Task: estimate the rVV10 result for HfPtSSe3 (space group P3m1) ((0001)-plane biaxial strain: +3%) (remark: without LO-TO splitting).
Answer: ω_max(Γ) 265 1/cm